Calculated properties

[r2SCAN] CoNbGe in P6_3mc: lattice constant a = 4.010 Å, lattice constant c = 6.240 Å, density = 8.578 g/cm³, mean distance to the nearest neighbour = 2.437 Å, shortest distance between two atoms = 2.416 Å
[r2SCAN] In8N3P2As3 in Pm, selenium atom occupying a phosphorus lattice site (site 2 of 2), sublattice concentration 1/4: lattice constant a = 6.913 Å, lattice constant b = 3.998 Å, lattice constant c = 13.34 Å, mean distance from the doped site to its 4 nearest neighbours = 2.715 Å, change in volume per atom = 1.043 %
[PBEsol] SnIrU in P-62m: lattice constant a = 7.259 Å, lattice constant c = 4.024 Å, density = 14.89 g/cm³, mean distance to the nearest neighbour = 2.814 Å, shortest distance between two atoms = 2.726 Å [observed: a = 7.375, c = 4.01 Å (Fe2P type, X-ray diffraction)]
[r2SCAN] BiPd4Pt in C2/m, lead atom occupying a bismuth lattice site, sublattice concentration 1/6: lattice constant a = 4.941 Å, lattice constant b = 8.591 Å, lattice constant c = 4.893 Å, mean distance from the doped site to its 12 nearest neighbours = 2.852 Å, change in volume per atom = -0.216 %
[r2SCAN] ScHfIr2 in P4/mmm, Ti substituting for Sc, 1 in 8: lattice constant a = 3.116 Å, lattice constant c = 6.957 Å, mean distance from the doped site to its 14 nearest neighbours = 2.964 Å, change in volume per atom = -0.896 %
[r2SCAN] TiCu2Al in P63/mmc, Fe substituting for Cu, 1 in 16: lattice constant a = 4.099 Å, lattice constant c = 7.592 Å, mean distance from the doped site to its 11 nearest neighbours = 2.554 Å, change in volume per atom = -0.321 %
[r2SCAN+D3(BJ)] W2Nb2Se7Te in P1: lattice constant a = 3.412 Å, lattice constant b = 5.907 Å, lattice constant c = 13.48 Å
[r2SCAN] MoAl5 in R-3c, Bi substituting for Mo, 1 in 8: lattice constant a = 4.946 Å, lattice constant c = 26.58 Å, mean distance from the doped site to its 12 nearest neighbours = 2.962 Å, change in volume per atom = 3.247 %
[r2SCAN] Al2NiRu2Nb in Amm2: lattice constant a = 3.121 Å, lattice constant b = 4.198 Å, lattice constant c = 12.61 Å
[r2SCAN] PdCuGaO4 in Imma: lattice constant a = 5.896 Å, lattice constant b = 6.053 Å, lattice constant c = 8.456 Å
[PBEsol] Fe3PtNi3 in I4mm, Cu substituting for Ni (next to 8 Fe and 4 Ni), 1 in 15: lattice constant a = 2.557 Å, lattice constant c = 24.83 Å, mean distance from the doped site to its 12 nearest neighbours = 2.521 Å, change in volume per atom = 0.270 %
[r2SCAN] ScMnSi in P4/nmm: lattice constant a = 3.786 Å, lattice constant c = 6.747 Å, density = 4.394 g/cm³, mean distance to the nearest neighbour = 2.558 Å, mean distance from Si to its 9 nearest neighbours = 2.645 Å [observed: ScMnSi (Fe2P type, P-62m): density 4.44 g/cm³ (X-ray density, X-ray diffraction)]